InAlP₂ in the P-4m2 structure with 3.12% substitution of Al by Mg (3.4×10²⁰ cm⁻³) (ordered-alloy model without spin-orbit coupling, periodic arrangement of neutral dopant atoms, undoped bulk r2SCAN cell dimensions) was studied in LAK on r2SCAN geometries (remark: not checked against measurements), where its energy of the conduction valley at 0.21 of the way from Γ to Z relative to the band edge (undoped host) equals 0.137 eV, its change on doping in the energy of the conduction valley at 0.21 of the way from Γ to Z relative to the band edge equals -0.001 eV, its energy of the conduction valley at R relative to the band edge (undoped host) equals 0.323 eV and its change on doping in the energy of the conduction valley at R relative to the band edge equals -0.011 eV.
Within LAK on r2SCAN geometries, magnesium-doped InAlP₂ (P-4m2) with [Mg_Al] = 1.4×10²¹ cm⁻³ (12.5% of that sublattice) (ordered-alloy model without spin-orbit coupling, periodic arrangement of neutral dopant atoms, undoped bulk r2SCAN cell dimensions) (remark: not checked against measurements) is found to have an energy of the conduction valley at 0.21 of the way from Γ to Z relative to the band edge (undoped host) of 0.137 eV, a change on doping in the energy of the conduction valley at 0.21 of the way from Γ to Z relative to the band edge of 0.018 eV, an energy of the conduction valley at R relative to the band edge (undoped host) of 0.324 eV and a change on doping in the energy of the conduction valley at R relative to the band edge of -0.033 eV.
Within LAK on r2SCAN geometries, InAlP₂ in the P-4m2 structure with 6.25% substitution of In by C (6.8×10²⁰ cm⁻³) (ordered alloy, periodic neutral dopants, undoped r2SCAN lattice, site symmetry m, no SOC) (remark: not checked against measurements; another form is close in energy, and other methods may prefer it) is found to have an energy of the conduction valley at 0.21 of the way from Γ to Z relative to the band edge (undoped host) of 0.137 eV and an energy of the conduction valley at R relative to the band edge (undoped host) of 0.323 eV.
substitutionally Se-doped InAlP₂ (P-4m2, 3.12% of P sites, 6.8×10²⁰ cm⁻³) (ordered-alloy model without spin-orbit coupling, periodic arrangement of neutral dopant atoms, undoped bulk r2SCAN cell dimensions) was studied in HSE06 on r2SCAN geometries (remark: not checked against measurements), where its energy of the conduction valley at 0.21 of the way from Γ to Z relative to the band edge (undoped host) equals 0.135 eV, its change on doping in the energy of the conduction valley at 0.21 of the way from Γ to Z relative to the band edge equals 0.001 eV, its energy of the conduction valley at R relative to the band edge (undoped host) equals 0.323 eV and its change on doping in the energy of the conduction valley at R relative to the band edge equals -0.005 eV.